{"formula": "Hf2N2O", "sg": "C2/m", "case": "(100) surface, 17.8 Å film", "xc": "DFT-r2SCAN", "surface energy per unit area [J m-2]": 1.80}